DFT results

We ran HSE06 on r2SCAN+rVV10 geometries on Mg-doped monoclinic ZrO2 (P21/c) with Mg on 3.12% of cation sites and charge-compensating vacancies on 1.56% of O sites (+2% biaxial strain relative to the polar phase's (001) plane, lowest-energy orientation for this phase, one Zr31MgO63 SQS cell) (remark: not checked against measurements) and found that its top of the occupied states relative to that of the polar orthorhombic Pca2_1 film, anion-aligned is 0.04 eV and its conduction band minimum relative to that of the polar Pca21 film (aligned at the anions) is 0.01 eV.

When antipolar orthorhombic Pbca HfO2 with a calcium cation fraction of 3.12% and a compensating oxygen-vacancy concentration of 1.56% of O sites (+2% biaxial strain relative to the polar phase's (001) plane, lowest-energy orientation for this phase, one Hf31CaO63 SQS cell) is calculated with HSE06 on r2SCAN+rVV10 geometries (remark: not checked against measurements), the top of the occupied states relative to that of the polar orthorhombic Pca2_1 film, anion-aligned is -0.08 eV and the conduction band minimum relative to that of the polar Pca21 film (aligned at the anions) is 0.54 eV.

When P21/c ZrO2 with 6.25% of the cations replaced by Y and 6.25% by Ta (0% biaxial strain relative to the polar phase's (001) plane, lowest-energy orientation for this phase, one Zr28Y2Ta2O64 SQS cell) is calculated with HSE06 on r2SCAN+rVV10 geometries (remark: not checked against measurements), the top of the occupied states relative to that of the polar orthorhombic Pca2_1 film, anion-aligned is -0.08 eV and the conduction band minimum relative to that of the polar Pca21 film (aligned at the anions) is -0.18 eV.

When tetragonal HfO2 (P42/nmc) (pinned to the (101) surface mesh of the polar phase at -1% biaxial strain, own lowest-energy film orientation) is calculated with HSE06 on r2SCAN+rVV10 geometries (remark: not checked against measurements), the top of the occupied states relative to that of the polar orthorhombic Pca2_1 film, anion-aligned is -0.12 eV and the conduction band minimum relative to that of the polar Pca21 film (aligned at the anions) is 0.08 eV.

When antipolar orthorhombic Pbca ZrO2 with a scandium cation fraction of 6.25% and a compensating oxygen-vacancy concentration of 1.56% of O sites (0% biaxial strain relative to the polar phase's (111) plane, lowest-energy orientation for this phase, one Zr30Sc2O63 SQS cell) is calculated with HSE06 on r2SCAN+rVV10 geometries (remark: not checked against measurements), the top of the occupied states relative to that of the polar orthorhombic Pca2_1 film, anion-aligned is -0.11 eV and the conduction band minimum relative to that of the polar Pca21 film (aligned at the anions) is -0.04 eV.

When t-HfO2:Mg (P42/nmc) with 3.12% Mg on the cation sublattice and 1.56% charge-compensating V_O on the O sublattice (-2% biaxial strain relative to the polar phase's (111) plane, lowest-energy orientation for this phase, one Hf31MgO63 SQS cell) is calculated with HSE06 on r2SCAN+rVV10 geometries (remark: not checked against measurements; the tetragonal cell is distorted, and is tetragonal only on average), the top of the occupied states relative to that of the polar orthorhombic Pca2_1 film, anion-aligned is -0.09 eV and the conduction band minimum relative to that of the polar Pca21 film (aligned at the anions) is 0.54 eV.

We ran HSE06 on r2SCAN+rVV10 geometries on Ca-doped monoclinic Hf0.5Zr0.5O2 (P21/c) with Ca on 3.12% of cation sites and charge-compensating vacancies on 1.56% of O sites (+2% biaxial strain relative to the polar phase's (001) plane, lowest-energy orientation for this phase, one Zr16Hf15CaO63 SQS cell) (remark: not checked against measurements) and found that its top of the occupied states relative to that of the polar orthorhombic Pca2_1 film, anion-aligned is 0.06 eV and its conduction band minimum relative to that of the polar Pca21 film (aligned at the anions) is 0.34 eV.

We ran HSE06 on r2SCAN+rVV10 geometries on the polar Pca2₁ phase of ZrO2 with 3.12 cat.% Ca and compensating vacancies on 1.56% of O sites (+2% biaxial strain relative to the polar phase's (001) plane, lowest-energy orientation for this phase, one Zr31CaO63 SQS cell) (remark: not checked against measurements) and found that its top of the occupied states relative to that of the polar orthorhombic Pca2_1 film, anion-aligned is -0.02 eV and its conduction band minimum relative to that of the polar Pca21 film (aligned at the anions) is 0.05 eV.

We ran HSE06 on r2SCAN+rVV10 geometries on Hf0.5Zr0.5O2 in the antipolar Pbca structure with a cation-site Ge doping level of 6.25% (0% biaxial strain relative to the polar phase's (111) plane, lowest-energy orientation for this phase, one Hf15Zr15Ge2O64 SQS cell) (remark: not checked against measurements) and found that its top of the occupied states relative to that of the polar orthorhombic Pca2_1 film, anion-aligned is 0.13 eV and its conduction band minimum relative to that of the polar Pca21 film (aligned at the anions) is -0.37 eV.

We ran HSE06 on r2SCAN+rVV10 geometries on tetragonal (P42/nmc) HfO2 with Ce on 6.25% of the cation sites (clamped to the polar phase's (001) plane at -2% biaxial strain, in its own lowest orientation, one quasi-random Hf30Ce2O64 cell) (remark: not checked against measurements) and found that its top of the occupied states relative to that of the polar orthorhombic Pca2_1 film, anion-aligned is -0.13 eV and its conduction band minimum relative to that of the polar Pca21 film (aligned at the anions) is -0.11 eV.